Calculated properties

- nitrogen-on-oxygen substitutional defect in InGaZnO4 (amorphous, 3 K/ps cooling), where the removed O had bonds to Ga (1.85 Å), Zn (1.97 and 2.14 Å) and In (2.21 Å): HISS (remark: a learned potential made the glass; not checked against measurements, and a related check on crystals missed; a single hole may be bound too weakly; one site in one model) (0/-) level's depth below the conduction band minimum 1.27 eV, acceptor ionization energy (0/-) 2.19 eV